Calculated properties

revPBE predicts that the (11-20) surface plane of delafossite copper indium oxide (6.6 Å thin film) (remark: doubtful: it includes the strain energy of another functional's geometry) has a surface energy of 0.80 J/m².

PET-OMat-S (machine-learned potential) gives the (11-20) surface plane of trigonal NbVC (niobium vanadium carbide) [P3m1] (6.0 Å thin film) a surface energy of 2.94 J/m².

SevenNet-0 (machine-learned potential) gives the (101) surface plane of tetragonal BaCo2As2 (barium cobalt arsenide) [I4/mmm] (3.7 Å thin film) a surface energy of 0.73 J/m².

GGA-PBEsol gives the (001) surface plane of tetragonal tungsten silicide (11.7 Å thin film) a surface energy of 2.83 J/m².

MACE-MPA-0 (machine-learned potential) gives the (010) surface plane of wolframite-type scandium orthotantalate [P2/c] (5.7 Å thin film) a surface energy of 0.70 J/m².

LDA predicts that the (110) surface plane of B2 ruthenium monosilicide (10.2 Å thin film) has a surface energy of 2.00 J/m².

EAM (force field) predicts that the (100) surface plane of orthorhombic intermetallic Fe5Ni [Cmmm] (4.0 Å thin film) has a surface energy of 1.50 J/m².

GGA-PBE gives the (100) surface plane of orthorhombic SbTe4V [Pmn2_1] (7.2 Å thin film) (remark: doubtful: it includes the strain energy of another functional's geometry) a surface energy of 0.07 J/m².

PET-MAD-S 1.6 (machine-learned potential) predicts that the (11-20) surface of CaGa2GeTe [P63mc] (6.4 Å film) has a surface energy of 0.70 J/m².

LDA gives the (010) surface plane of monoclinic copper germanium sulphide (5.7 Å thin film) (remark: doubtful: it includes the strain energy of another functional's geometry) a surface energy of 0.59 J/m².

PET-OMat-S (machine-learned potential) gives the (100) surface of Ti2IrNiGe2 [Pmn21] (7.7 Å film) a surface energy of 1.93 J/m².

r2SCAN+rVV10 gives the (010) surface plane of orthorhombic ditantalum pentoxide [Pmmn] (19.5 Å thin film) (remark: doubtful: it includes the strain energy of another functional's geometry) a surface energy of 0.97 J/m².

PET-OMat-S (machine-learned potential) gives the (100) surface of Ta2AsP [Imm2] (8.4 Å film) a surface energy of 2.32 J/m².

CHGNet 0.3.0 (machine-learned potential) predicts that the (010) surface plane of orthorhombic aluminum orthoniobate [Cmmm] (9.7 Å thin film) has a surface energy of 0.40 J/m².

PET-OMat-S (machine-learned potential) predicts that the (001) surface plane of cubic platinum dibismuthide (13.4 Å thin film) has a surface energy of 0.39 J/m².

GGA-PBE gives the (001) surface plane of cubic stannic sulfide [Fd-3m] (7.8 Å thin film) (remark: doubtful: it includes the strain energy of another functional's geometry) a surface energy of 0.28 J/m².

PET-OMat-S (machine-learned potential) gives the (10-10) surface plane of trigonal AuCuSb2 (gold copper antimonide) [P-3m1] (3.7 Å thin film) a surface energy of 0.28 J/m².

r²SCAN gives the (11-20) surface of LiMgH3 [R3c] (7.4 Å film) (remark: doubtful: it includes the strain energy of another functional's geometry) a surface energy of 0.69 J/m².

revPBE predicts that the (100) surface of WMoSi4 [C2/m] (15.6 Å film) (remark: doubtful: it includes the strain energy of another functional's geometry) has a surface energy of 2.43 J/m².

GGA-PBE gives the (0001) surface plane of hcp palladium (9.3 Å thin film) a surface energy of 1.24 J/m². Experiment gives Pd (fcc, Fm-3m) a mean surface energy of 2.1 J/m².

GGA-PBEsol predicts that the (010) surface plane of orthorhombic CNTi2 [Cmmm] (17.0 Å thin film) has a surface energy of 1.62 J/m².

SevenNet-l3i5 (machine-learned potential) predicts that the (010) surface plane of orthorhombic GeO4Sn [Cmmm] (6.6 Å thin film) has a surface energy of 0.80 J/m².

rev-vdW-DF2 predicts that the (11-20) surface plane of rhombohedral C2SiTa [R3m] (9.6 Å thin film) (remark: doubtful: it includes the strain energy of another functional's geometry) has a surface energy of 2.11 J/m².

PET-OMAD-S (machine-learned potential) gives the (010) surface of GeSi2C2Sn [Cm] (6.9 Å film) a surface energy of 1.38 J/m².